According to DD-r2SCAN, the (Si_C–Mg_Si) defect complex in 4H-SiC (at the hexagonal Si site and the quasi-cubic C site, total magnetic moment 1 μB (charge +1) and 0 μB (charge 0), metastable state of charge 0) (remark: it has rearranged away from the named sites; one charge is never the lowest (negative U)) has a mass-weighted displacement ΔQ between charge states +1 and 0 of 3.19 amu^½ Å and a largest atom displacement on changing charge state, +1/0 of 0.44 angstrom.
At the ωB97M-V/C-PCM//B3LYP-D4 level, Sn–N bond cleavage in SnF3-NHSn(OH)3 (a cluster model of an oxidized tin nitride surface) by HF2⁻ in aqueous solution (3 additional explicit water molecules, 1 M etchant, pathway in which the metal first binds the incoming group) (remark: this method missed its lab check; includes the metal's uptake of water; the metal may hold too few waters; forms with a further bridge, which can be much lower, were left out) shows a free energy of the pre-reaction complex with respect to the isolated reactants at 25 °C of -182.1 kJ/mol, a Gibbs free energy difference ΔG at 25 °C of transition state 1 (Sn-F formation accompanied by H transfer) with respect to the sum of the isolated reactants of -147.4 kJ/mol, a relative free energy ΔG of IM1 at 25 °C (bond still intact, new ligand other than water at the metal centre, separated reactants taken as zero) of -227.4 kJ/mol, a Gibbs energy of the second transition state relative to the separated reactants (Sn-F forms, Sn-O breaks and H transfer, 25 °C) of -162.1 kJ/mol, a G_rel of intermediate 2 after coordination of a new non-water ligand to the metal and before bond cleavage (25 °C, reference: separated reactants) of -250.0 kJ/mol and a Gibbs energy of the third transition state relative to the separated reactants (Sn-O forms, Sn-N breaks and H transfer, 25 °C) of -144.5 kJ/mol.
At the PBEsol at r2SCAN's lattice level, the (C_O–Be_Ga) defect complex in beta-Ga2O3 (charge +1, at a 4-fold site of Ga, 4-fold site of Ga and a 3-fold site of O, C1 symmetry, local vibrational mode: the highest of 3, mainly a stretch of O-C) (remark: its lab check passed, but had no case like this) shows a harmonic vibrational frequency of 1433 1/cm.
At the r2SCAN on HSE06 geometries level, the (S_O–C_O) defect complex in baddeleyite-type HfO2 (charge -1, spin 1/2, on the O site with 4 Hf at a mean 2.20 Å and the O site with 3 Hf at a mean 2.08 Å, about C1 symmetry, nucleus: Hf with 5 O at 2.04 to 2.35 Å, 1 C at 2.17 Å and 1 S at 2.54 Å, 2.17 Å from the atom with the most spin) (remark: this charge is never the stable one; the isotropic part lacks core polarization) shows an isotropic hyperfine coupling constant of ¹⁷⁷Hf of -16.0 MHz and a dipolar ¹⁷⁷Hf hyperfine coupling constant T (A∥ = a_iso + 2T) of 1.43 MHz.